Calculated properties

With PBEsol, we obtain for Ra2SrPtO6 (space group Fm-3m) a Poisson's ratio (Hill) of 0.322, an aggregate compressional wave velocity VP of 4.424 km s⁻¹, a polycrystalline transverse sound velocity of 2.267 km s⁻¹ and a ΘD (elastic) of 301.1 K.